| crystal | symmetry | functional | formation enthalpy [eV per atom] | observed |
|---|---|---|---|---|
| Bi2O3 | P-421c | r2SCANh | -1.24 | Bi2O3 (monoclinic, P21/c): formation enthalpy = -574 kJ/mol (298 K) |